Computed values

An O atom (neighbours Ga at 1.80 Å (which has 4 O), Ga at 1.86 Å (4 O), Zn at 2.00 Å (4 O); 2.24 Å from the defect) at an O vacancy (charge +1; the missing O was bonded to 1 Ga and 2 Zn; nearest metals Zn at 1.6 Å, Zn at 2.0 Å, Ga at 2.8 Å, Ga at 3.2 Å and Ga at 3.4 Å) in amorphous oxide of Ga and Zn in the atomic ratio 1:1 was studied in LAK on r2SCAN geometries (remark: a learned potential made the glass; this form is never the stable one in HSE06), where its net s spin on the atom (in its PAW sphere) equals 0.006 electrons and its net p spin on the atom (in its PAW sphere) equals 0.039 electrons.
Within r2SCAN+rVV10, the reaction SiH2Cl2(g) → SiH2Cl* + Cl* (dissociative adsorption; the two halves go to the two atoms of one dimer) at whichever two nearby dimer atoms give the lowest path (bare Si and bare Si) on biaxially strained (+1.5%) clean Si(001)-(2×1) (2.44 nm² surface cell) (remark: not checked against measurements) is found to have an adsorption energy before reaction (negative if bound) of -0.42 eV and a reaction energy (from the separated reactants to the product) of -2.40 eV.
isolated Nb atom on substrate-free 1H-MoS2 single layer with a through-thickness S divacancy, one S atom missing from each face at the same lateral site was studied in rev-vdW-DF2 on r2SCAN+rVV10 geometries (remark: the same calculation in r2SCAN+rVV10 missed its lab check), where its binding energy (at its deepest site, against the free atom, positive if bound) equals 5.90 eV, its energy relative to the free atom (at the transition state for passing through) equals -2.44 eV, its energy relative to an adatom on the pristine sheet (at its deepest site) equals -2.93 eV and its energy relative to an adatom on the pristine sheet (at the transition state for passing through) equals 0.53 eV.
AlEt3 adsorbed on bare Si0.5Ge0.5(100), with buckled dimers (p(2×2)) (coverage 0.82 per nm², reacted: split into AlC4H10 (on Ge) and C2H5 (on Si), 1 Al-C bond opened) was studied in RPBE-D3//r2SCAN+rVV10 (remark: the same calculation in r2SCAN+rVV10 missed its lab check; one random arrangement of the alloy; counts from the monomer, though the vapour can be largely dimers; other products may be lower), where its reactive adsorption energy from the gas (negative if exothermic) equals -2.22 eV.
A Cl atom (bonded to 3 Rh of the surface) of the adsorbed product of the step AlCl3 → AlCl2* + Cl* on bare Rh(111) (coverage 1.01 per nm²) was studied in PBEsol ΔSCF on r2SCAN+rVV10 geometries (remark: not checked against measurements; the product may have lower forms), where its core-level Cl 2p3/2 binding-energy shift (relative to Cl bonded to Al in gaseous AlCl3, after adding the adsorbate-free surface's work function) equals -2.45 eV.
Within optB88-vdW//rev-vdW-DF2, the surface reaction Mo(PF2)2(PF3)2_ads → Mo(PF2)2(PF3)_ads + PF3_ads over Mo(110) (remark: the same calculation in rev-vdW-DF2 missed its lab check; only an estimate, as no saddle converged) is found to have an activation barrier from the adsorbed reactant of 0.68 eV.
Within transition-state theory on optB88-vdW//r2SCAN+rVV10, the reaction BuPO3H2 → O2P(OH)Bu* + H* (by O-H scission; BuPO3H2 = butylphosphonic acid) on native-oxide model for ruthenium consisting of a disordered RuO2 layer on Ru(0001) with 3.8 OH per square nanometre (surface cell area 1.57 nm², p = 10 Pa) (remark: r2SCAN+rVV10 missed its lab check on sticking probabilities; a lower path may exist; a lower, reacted state exists; a structure isn't fully relaxed; its electronic state is in doubt; one patch of a glass that a learned potential made) is found to have a log10 of the rate constant of the reaction from the adsorbed state in s⁻¹ (250 °C) of 10.0.
the gas-phase dissociative ionization e⁻ + Ru(Me-amd)(CO)2 → Ru(CO)2⁺ + Me-amd + 2 e⁻ (Me-amd: N,N'-dimethylacetamidinato) was studied in PBE0-D3(BJ)//ωB97X-D3(BJ) (remark: not checked against measurements), where its thermochemical threshold energy at 0 K equals 11.40 eV.
A Zn atom (bonded to 4 O at 1.93 to 2.05 Å) in amorphous oxide of In and Zn in the atomic ratio 1:1 (quenched sample no. 1, free of defects) was studied in LAK on r2SCAN geometries (remark: such values missed their lab check; a learned potential made the glass), where its quadrupole coupling C_Q of ⁶⁷Zn equals 22.9 MHz.
Σ3 (55-1)/(117)[1-10] asymmetric tilt grain boundary in fcc Cu was studied in r²SCAN, where its radius of the largest interstitial hole, to the nearest nucleus equals 1.90 Å.
Within r2SCAN+rVV10, Pt (single atom) / free-standing pristine 1L 1T-TiS2 (at the site where it adsorbs) (remark: this method missed its lab check) is found to have a distance from the sheet's mid-plane of 1.91 Å.
Within r2SCAN+rVV10 + harmonic transition-state theory on rescaled r2SCAN geometries and vibrations, O migration by the interstitial mechanism in NbAl3 [I4/mmm] (in the fastest direction, within the (001) plane) (remark: not checked against measurements) is found to have a log10 of the diffusivity in m²/s (100 °C) of -14.4, a log10 of the diffusivity in m²/s (400 °C) of -10.9, a log10 of the diffusivity in m²/s (800 °C) of -9.3, an activation energy of diffusion (Arrhenius slope at 400 °C) of 0.57 eV and a log10 of the diffusion prefactor D0 in m²/s (400 °C) of -6.6.
Within transition-state theory on ωB97M-V//r2SCAN+rVV10, HfCl4 adsorbed on a full inhibitor layer of benzenethiol (bound by PhSH + OH* → C6H5S* + H2O; 4.2 per nm²) on amorphous HfO2 with 6.7 OH per nm² (1.19 nm² cell, gas at 10 Pa) (remark: not checked against measurements; one patch of a glass that a learned potential made; with estimated vibrations) is found to have a log10 of the equilibrium fractional coverage by the intact molecule, ignoring reactions (250 °C) of -7.0.
interstitial oxygen in a stack of amorphous SiO2 sandwiched between Pt(111) electrodes (interface #1, 2.0 Å from the electrode's outermost atomic layer, 9.9×10¹³/cm²) was studied in r²SCAN (remark: one site in one model; only its sign was checked against measurements), where its shift of the electron barrier (positive if the effective work function rises) equals 0.32 eV.
Within harmonic transition-state theory on RPBE//rev-vdW-DF2, AlHCl* → AlCl* + H* on Al/Rh-terminated RhAl(110) is found to have a log10 of the backward rate constant in s⁻¹ (300 °C, per site at unit coverages) of 12.1.
Within ωB97M-V//ωB97X-D3(BJ), the gas-phase reaction of CuCl with SiCl3 to give atomic copper and SiCl4 is found to have a Eckart tunneling factor at the highest transition state (100 °C) of 1, a Eckart tunneling factor at the highest transition state (200 °C) of 1, a Eckart tunneling factor at the highest transition state (300 °C) of 1 and a Eckart tunneling factor at the highest transition state (400 °C) of 1.
Within scalar-relativistic PBE0, an isolated Zn⁰–Sn⁰ atom pair (lowest-lying state found, central collision (b = 0), energy in the centre-of-mass frame) (remark: not checked against measurements) is found to have a distance of closest approach (at 1 eV) of 2.038 Å, a distance of closest approach (at 3 eV) of 1.877 Å, a distance of closest approach (at 10 eV) of 1.633 Å, a distance of closest approach (at 30 eV) of 1.381 Å, a distance of closest approach (at 100 eV) of 1.112 Å and a distance of closest approach (at 300 eV) of 0.878 Å.
An O atom (bonded to 1 In and 2 Zn; 3.53 Å from the defect) at interstitial H (charge +1; as a hydroxyl; nearest metals Ga at 2.5 Å, Zn at 2.5 Å, Zn at 2.5 Å, Zn at 2.6 Å and Ga at 3.0 Å) in InGaZnO4 in the amorphous phase was studied in HSE06 on r2SCAN geometries (remark: such values missed their lab check; a learned potential made the glass), where its quadrupole coupling C_Q of ¹⁷O equals 3.48 MHz.
Within scalar-relativistic r2SCAN, an isolated Ni⁰–Se⁰ atom pair (most stable electronic state found) is found to have a highest occupied orbital energy (1.2 Å apart) of -5.59 eV, a highest occupied orbital energy (1.3 Å apart) of -5.81 eV, a highest occupied orbital energy (1.4 Å apart) of -5.77 eV, a highest occupied orbital energy (1.5 Å apart) of -5.75 eV, a highest occupied orbital energy (1.6 Å apart) of -5.77 eV and a highest occupied orbital energy (1.8 Å apart) of -5.57 eV.
a (001) superlattice of rutile TiO2 and SnO2 (1 and 3 cation planes in turn, stress-free, space group Cmmm, the ideal rutile cell's axes a ≤ b, single domain at 0 K and fixed strain) was studied in r2SCAN+rVV10 with PBEsol's Born charges and ε∞ (remark: this method missed its lab check; undoped rutile TiO2 comes out much too soft), where its mean static permittivity equals 19.9, its static permittivity normal to the layers equals 18.7, its static permittivity along a equals 20.5, its static permittivity along b equals 20.5 and its static permittivity along c equals 18.7.
the gas-phase dissociative ionization e⁻ + Hf(NH2)3(NMe2) → Hf(NH2)3⁺ + NMe2 + 2 e⁻ was studied in ωB97M-V//ωB97X-D3(BJ) (remark: not checked against measurements), where its thermochemical threshold energy at 0 K equals 9.83 eV.
an isolated B⁰–Se⁰ atom pair (screened-to-unscreened ratio of the internuclear potential, for the lowest state found) was studied in scalar-relativistic r2SCAN (remark: not checked against measurements), where its screening function (1.4 Å apart) equals -0.00101 and its screening function (1.5 Å apart) equals -0.00235.
oxygen vacancy near the a-SiO2/a-InGaZnO4 interface (model 2) (3.2 Å into the amorphous InGaZnO4 from interface 1, total charge +2, reaction: H in the O vacancy + H on a nearby anion → the vacancy + H2) was studied in HSE (remark: one path at one site in one model; may include a change elsewhere in the stack; the products have a lower arrangement; the end differs between HSE06 and r2SCAN; not checked against measurements), where its reverse barrier equals 0.07 eV and its reaction energy (final less initial state) equals 1.32 eV.
the decomposition of surface-bound SiH3SiH to surface-bound SiH3 and SiH on silicon-terminated TaSi2(10-12) was studied in optB88-vdW//rev-vdW-DF2 (remark: the same calculation in rev-vdW-DF2 missed its lab check), where its activation barrier from the adsorbed reactant equals 0.39 eV.